Calculated properties

An In atom (with a share of the trapped electrons; neighbours O at 2.10, 2.17, 2.23 and 2.36 Å; nearest metal In at 2.80 Å; 4.63 Å from the defect) at interstitial H (charge -1; as a hydroxyl; nearest metals Ga at 2.4 Å, In at 2.6 Å, In at 2.8 Å, Ga at 2.8 Å and In at 2.8 Å) in a-InGaZnO4 (low density, 5.53 g/cc) was studied in LAK ΔSCF on r2SCAN geometries (remark: not checked against measurements; a learned potential made the glass; the structure isn't a minimum in HSE06; metals trap two of the electrons, and in HSE06 such forms are almost never as stable as charge +1; includes a lasting rearrangement of the glass; without the cell's charged background, about 0.2 eV higher per unit of positive charge), where its XPS chemical shift ΔE_b of the In 3d level relative to its mean in the defect-free film equals -0.26 eV.